DFT results

Formula, Case, Theory, Hirshfeld spin density on the hexafluoroacetylacetonato (hfac) ligand, Hirshfeld α − β electron population per carbonyl ligand
gaseous RuH(hfac)(CO)2⁺, "doublet, cation of: dicarbonyl(hexafluoroacetylacetonato)hydridoruthenium", ωB97X-D3(BJ), 0.14, 0.03